TlSbO2 in C2/c / r²SCAN+rVV10 / G: 17 GPa / Young's modulus: 42 GPa
MgNi2Ge in Fm-3m / DFT (r2SCAN) / G: 47 GPa / Young's modulus: 126 GPa